Task: estimate the r2SCAN result for ordered ZrSn₀.₁₂₅Si₀.₈₇₅ [P1̄].
Answer: mean E_vac for a set of vacancies 1.81 eV

Q: What does r2SCAN give for Co3Ga2 [P4/mmm]?
A: The mean E_vac for a set of vacancies is 0.21 eV.

Task: estimate the r2SCAN result for GeNb [P2₁3].
Answer: mean E_vac for a set of vacancies 2.63 eV

Q: What does r2SCAN give for MnAl3 [I4/mmm]?
A: The mean E_vac for a set of vacancies is 0.31 eV.

Task: estimate the r2SCAN result for YCuSi2 [Cmcm].
Answer: mean E_vac for a set of vacancies 0.48 eV

Q: What does r2SCAN give for GaGe₃Y₄ [Pmm2]?
A: The mean E_vac for a set of vacancies is 1.89 eV.

Task: estimate the r2SCAN result for AlHf₂Si₂ [Immm].
Answer: mean E_vac for a set of vacancies 0.96 eV

Q: What does r2SCAN give for Al₁₂Fe₇ [P1̄]?
A: The mean E_vac for a set of vacancies is 1.19 eV.